Computed values

Task: estimate the RPBE//r²SCAN+rVV10 result for a previously adsorbate-free noncrystalline Al2O3 surface in which 2.7 oxygen atoms per nm² have been exchanged for sulfur (A = 1.11 nm² per surface cell) (remark: a rebuilt layer, which a real surface needn't reach; one patch of a glass that a learned potential made).
Answer: ΔV_vac relative to the unmodified surface, referenced to the bulk-like potential in the slab interior 0.57 eV

Q: What does rev-vdW-DF2//r²SCAN+rVV10 give for hydroxylated m-ZrO2(001) [7.5 bridging OH nm⁻², 1.9 OH nm⁻² → Cl] (A = 1.07 nm² per surface cell)?
A: The ΔV_vac relative to the unmodified surface, referenced to the bulk-like potential in the slab interior is 0.62 eV.

Task: estimate the HSE06//r²SCAN+rVV10 result for 4H-SiC(000-1):H (1 ML H on the top C layer) after substitution of 6.1 H nm⁻² by Br (A = 0.98 nm² per surface cell) (remark: on the hexagonally stacked one of this polytype's two terraces; r2SCAN+rVV10 missed its lab check on level shifts).
Answer: ΔV_vac relative to the unmodified surface, referenced to the bulk-like potential in the slab interior 1.67 eV

Q: What does rev-vdW-DF2//r²SCAN+rVV10 give for α-quartz SiO2(10-10) with 7.6 vicinal silanols per nm², after replacing 0.8 OH per nm² by Cl (A = 1.31 nm² per surface cell)?
A: The ΔV_vac relative to the unmodified surface, referenced to the bulk-like potential in the slab interior is 0.07 eV.